We ran DFT-r2SCAN on SbSiN [Pca21] and found that its density is 4.06 g/cm³, its energy above competing phases is 163 meV/atom and its cohesive energy is 4.59 eV/atom.